r2SCAN+rVV10 shifted to the HSE06 gap gives tetragonal KI2 [I4/mmm, no. 139] an α_direct at λ = 589 nm of 9.7 per μm.